| Crystal | Space group | System | Functional | Remark | Result |
|---|---|---|---|---|---|
| diamond-cubic Ge | Fd-3m | Ag on Ge's site, at the measured lattice, charge -2, spin 1/2, about Cs symmetry, nucleus: Ge with 4 Ge at 2.44 to 2.46 Å, 2.44 Å from the atom with the most spin, mean of 2 alike | r²SCAN on HSE06 geometries | probably depends on the cell's size; sensitive to the k-mesh; the isotropic part lacks core polarization | isotropic component of the germanium-73 hyperfine tensor -7.72 MHz; ⁷³Ge anisotropic hf coupling A_aniso (A∥ = A_iso + 2A_aniso) -1.38 MHz |
| amorphous form of Ga2O3 | - | Ga atom (bonded to 5 O; 3.89 Å from the defect) at an O vacancy (charge 0; the missing O was bonded to 3 Ga; nearest metals Ga at 1.4 Å, Ga at 1.5 Å, Ga at 2.8 Å, Ga at 3.2 Å and Ga at 3.3 Å) | LAK on r²SCAN geometries | such values missed their lab check; a learned potential made the glass | ⁷¹Ga NMR quadrupolar coupling parameter C_Q -7.0 MHz |
| rhombohedral BTO | R3m | lanthanum substituting for titanium (LaTi) | hybrid DFT (HSE06) | less sure for a partly filled d or f shell; the host's gap is unsure; not checked against measurements | ε(+/-) − E_v 0.94 eV; E_c − ε(+/-) 3.22 eV |
| Si-site-doped SiGe (F-43m) with 3.7×10²⁰ Mn atoms per cm³ (1.56% of that sublattice) | - | ordered alloy, periodically repeated neutral dopants, lattice constants fixed at the undoped r2SCAN values, no SOC | DFT (r2SCAN) | not checked against measurements; its carriers are neither clearly free nor bound; the valence band edge is ill-defined | mean energy of the minority-spin Mn d level in the conduction band relative to the VBM 1.56 eV; minority-spin Mn d resonant band minimum in the conduction band relative to the VBM 1.05 eV; upper band edge of the Mn d level (minority spin) in the CB above the VB edge 1.94 eV; minority-spin Mn d-level occupancy in the CB 0.0 %; Mn projection of the minority-spin Mn d-like band in the CB 42 % |
| the gas-phase protolysis TaBr5 + CH3CH(CH3)OH → Ta(CH3CH(CH3)O)Br4 + HBr | - | - | transition-state theory with Eckart tunneling on ωB97M-V//ωB97X-D3(BJ) | this method missed its lab check on rates; overstated, as the saddle lies below the reactants | log₁₀[k_∞(100 °C)/(cm³ molec⁻¹ s⁻¹)] -12.9; log₁₀[k_∞(200 °C)/(cm³ molec⁻¹ s⁻¹)] -13.4; log₁₀[k_∞(300 °C)/(cm³ molec⁻¹ s⁻¹)] -13.8; log₁₀[k_∞(400 °C)/(cm³ molec⁻¹ s⁻¹)] -14.0 |
| bond scission in SiH3N(CH3)2* to give N(CH3)2* and SiH3* on Si-terminated TaSi2(10-12) with a pre-existing F adlayer of 15.7 atoms per nm² | - | slab cell with a surface area of 1.53 nm² | RPBE//rev-vdW-DF2 | the layer has a lower arrangement that the search missed; the barrier may be too high, as the path starts above the reactants' lowest state; the surface itself rearranges; counts from the reactant's rearranged layer; the top may be too high, as its layer is in a higher form than the reactant's; the search may have missed a lower arrangement of the layer; may include a further rebuilding of the surface; only an estimate, as no saddle converged | TS energy vs. gas-phase reactant 2.70 eV |
| reaction of aqueous [Pb(H2O)6]2+ with Br- to form [PbBr(H2O)4]+ and 2 H2O | - | - | ωB97M-V/SMD//B3LYP-D4 with no outer waters | this method missed its lab check; the method's mean absolute error on like measurements is 9.3 log units | lg K for complex formation at 25 °C 7.5; standard reaction Gibbs energy at 25 °C -42.9 kJ mol⁻¹ |
| In-Zn-O in the amorphous phase (In:Zn at. ratio 1:2) | - | H atom (neighbours Zn at 1.67 Å (which has 3 O), Zn at 1.83 Å (3 O); nearest O at 2.87 and 3.06 Å) at an O vacancy holding one H (charge +1; as H on metal; the missing O was bonded to 4 Zn; nearest metals Zn at 1.9 Å, Zn at 1.9 Å, Zn at 2.4 Å, Zn at 3.1 Å and Zn at 3.2 Å) | DFT (r2SCAN) | such values missed their lab check, which had only other elements; a learned potential made the glass | C_Q(²H) 0.055 MHz; asymmetry parameter η of the electric field gradient tensor 0.35 |
| W(110) (clean surface) | - | C atom (in C2H6N; bonded to 3 H and N; one of 2 alike) of the adsorbed product of the step Ta(NMe2)5 → Ta(NMe2)4* + NMe2*, surface coverage 0.88 nm⁻² | r²SCAN ΔSCF on r²SCAN+rVV10 geometries | its lab check passed, but had no case like this; the product may have lower forms | C 1s BE (vs. E_F, one-point calibration to experiment) 285.57 eV |
| amorphous InGaZnO_x (In/Ga/Zn molar ratio 3/1/2) | - | H atom (neighbours In at 1.96 Å (which has 5 O), In at 2.00 Å (5 O); nearest O at 2.73 and 2.89 Å) at an O vacancy with one H 4.4 Å away (charge -1; as H on metal; the missing O was bonded to 3 In; the metals nearest to the vacant site are In at 1.5 Å, In at 2.2 Å, Ga at 2.5 Å, In at 2.7 Å and In at 3.5 Å) | HSE06 on r²SCAN geometries | such values missed their lab check, which had only other elements; a learned potential made the glass; it may ionize in a larger cell; metals trap two of the electrons, and in HSE06 such forms are almost never as stable as charge +1; includes a lasting rearrangement of the glass | C_Q(²H) 0.054 MHz; asymmetry parameter η of the electric field gradient tensor 0.12 |
| zirconium monocarbide (ZrC) | Fm-3m | In impurity, element-rich limits at μ_i = μ_i(pure element) or where a vacancy formation energy reaches zero, other compounds neglected | PBEsol on r²SCAN geometries | the same calculation in r2SCAN missed its lab check; this route is in doubt | equilibrium activation energy for diffusion by the Zr vacancy mechanism, relative to its most stable site (Zr-rich limit) 10.53 eV; equilibrium activation energy Q for diffusion via Zr vacancies in the C-rich limit, measured from its lowest-energy site 8.80 eV |
| bare CoSi2(111), ending in a Si-Co-Si trilayer | - | ordered monolayer of the carboxylic acid C11H5F17O2 (R-COOH → RCOO* + ½ H2, R = 1H,1H,2H,2H-perfluorodecyl), 3.28 molecules per nm², 2 per cell | optB88-vdW on rev-vdW-DF2 geometries | not checked against measurements | average reaction energy per adsorbate (uncoated surface and gas as reference, negative = favourable) -2.16 eV |
| N dangling bond (two Si back-bonds) near the interface of nitrided SiO2 on Si0.75Ge0.25(110) under strain to the Si lattice | - | 0.3 Å into the amorphous SiO2 from interface 2, total charge 0, reaction: N-H + H′2 → N-H′ + HH′ | HISS + transition-state theory with a kT/h prefactor | one path at one site in one model; the same calculation in HSE06 missed its lab check | log10(k_forward [s⁻¹]), ZPE included, at 125 °C -28.7; log10(k_forward [s⁻¹]), ZPE included, at 400 °C -11.5; log10 k_−1 (k_−1 in s⁻¹, reverse step, ZPE-corrected) at 125 °C -28.7; log10 k_−1 (k_−1 in s⁻¹, reverse step, ZPE-corrected) at 400 °C -11.5 |
| uncovered Ta(110) surface | - | reaction OMe* → H2C=O* + H* (ligand's decomposition on a metal; following MeOH → OMe* + H), in-plane supercell area 1.23 nm² | RPBE//r²SCAN+rVV10 | not checked against measurements | ΔE_rxn -0.12 eV; ΔE_rxn, product at the best site found -0.46 eV |
| B-tantala | - | platinum substituting for tantalum (PtTa) | DD-RSH-CAM | spin-orbit coupling matters here, and is left out; less sure for a partly filled d or f shell; a charge may not be stable | ε(3-/4-) − E_v 5.19 eV; E_c − ε(3-/4-) 0.45 eV |
| α-PbO2-type TiO2 with 2 In for Ti and 1 O vacancy in 16 formula units | - | lowest arrangement found, stress-free, space group P1 | HSE06 on r²SCAN+rVV10 geometries | not checked against measurements; the α-PbO2-type cell's phonons weren't tested | computed energy gap 4.17 eV |